DFT results

- Sr2CrSbO6 in C2/m, 121Sb Mössbauer spectrum: r²SCAN δ(Sb) relative to InSb 8.82 mm/s, Mössbauer quadrupole coupling of antimony 0.26 mm/s, electric field gradient (EFG) Vzz at antimony nuclei 0.59 ×10²¹ V/m², EFG asymmetry (Sb) 0.98
- V3Co2Rh3 in #71: r²SCAN shear modulus 89.0 GPa, Young's modulus (Y) 232 GPa, Poisson's coefficient ν 0.30, theoretical density 9.38 g/cm^3, bulk modulus (K) 196 GPa, universal elastic anisotropy (AU) 1.3